DFT results

formula  space group  lab value  theory  remark  result
α-Li2IrO3  C2/m  -  PBEsol, harmonic, on the crystal relaxed again in that  relaxed again into space group P-1  highest phonon at Γ with LO-TO splitting 685 cm⁻¹
NdVO4  I41/amd  -  revPBE+D3  -  highest phonon at Γ with LO-TO splitting 927 cm⁻¹
α-potassium lutetium tungstate  -  -  HSEsol  -  highest phonon at Γ with LO-TO splitting 978 cm⁻¹
AlN  F-43m  zone-centre LO phonon = 902 cm⁻¹ (zincblende)  revPBE  -  highest phonon at Γ with LO-TO splitting 859 cm⁻¹; LO phonon at Γ 859 cm⁻¹